{"formula": "GaB3Sb2P2", "sg": "Cmm2, orthorhombic", "xc": "DFT-HSE06", "remark": "doubtful: it includes the strain energy of another functional's geometry", "energy of mixing from GaB3P4 and GaB3Sb4 in the P-43m structure [meV/atom]": 112.9}